Computed values

As1 B1 Ga2 N4 (space group Pm), at the lattice parameters of InGa2BN4 by PBE => mean distance to the nearest neighbour 1.810 Å, mean distance from the As site to its 4 nearest neighbours 2.177 Å
Te4 Ti1 Zr1, two-dimensional structure, strained -1.2% along both in-plane axes by PBEsol => mean distance to the nearest neighbour 2.780 Å, height between the outermost atoms 3.658 Å, shortest distance from Zr to its first shell of neighbours 2.849 Å, longest distance from Zr to its first shell of neighbours 2.859 Å
N5 Nb2 Ta1 Zr2 (space group R3m), -2.25% biaxial strain in (0001), no Poisson relaxation by PBEsol => mean distance to the nearest neighbour 2.174 Å, shortest distance from Nb to its first shell of neighbours 2.164 Å, longest distance from Nb to its first shell of neighbours 2.192 Å
Cd3 O5 Zn2 (space group R-3m), uniaxially strained by +2% along [0001], zero transverse strain by PBE => mean distance to the nearest neighbour 2.281 Å, shortest distance from Cd to its first shell of neighbours 2.370 Å, longest distance from Cd to its first shell of neighbours 2.388 Å
As2 In5 P3 (space group R3m), uniaxially strained by +1.5% along [0001], zero transverse strain by PBEsol => mean distance to the nearest neighbour 2.585 Å, shortest distance from P to its first shell of neighbours 2.567 Å, longest distance from P to its first shell of neighbours 2.577 Å
Ag1 Na2 Sn1 (space group P6_3/mmc), at the lattice parameters of Na2MgSn by PBE => mean distance to the nearest neighbour 3.135 Å, mean distance from the Ag site to its 3 nearest neighbours 2.928 Å
WReSe4, sheet, +3.6% biaxial strain in its plane by r²SCAN => mean distance to the nearest neighbour 2.533 Å, height between the outermost atoms 3.609 Å, shortest distance from Re to its first shell of neighbours 2.509 Å, longest distance from Re to its first shell of neighbours 2.879 Å
kesterite-type Cu2ZnSnS4, shear strain of +2.25% between the [100] and [001] directions by PBE => mean distance to the nearest neighbour 2.343 Å, shortest distance from Sn to its first shell of neighbours 2.464 Å, longest distance from Sn to its first shell of neighbours 2.476 Å